DFT results

## trigonal HfIn2GeTe6 [P3]
r2SCAN+rVV10 results
formation enthalpy: -0.46 eV/atom

## hexagonal AlIn2FeO6 [P-6m2]
HSE06 results
formation enthalpy: -2.02 eV/atom

## rhombohedral VAlO3 [R32]
HSE06 results
formation enthalpy: -2.93 eV/atom

## monoclinic In3GdO6 [P2_1/c]
r²SCAN results
formation enthalpy: -2.29 eV/atom

## HfNb2O5 [P-1]
r²SCAN results
formation enthalpy: -2.91 eV/atom

## Sc4MgSi2 [P-1]
r²SCAN results
formation enthalpy: -0.60 eV/atom

## rhombohedral Tc2NdKO6 [R32]
r²SCAN results
formation enthalpy: -2.25 eV/atom

## orthorhombic ordered In0.4Ga0.6N [Pna2_1]
r²SCAN results
formation enthalpy: -0.41 eV/atom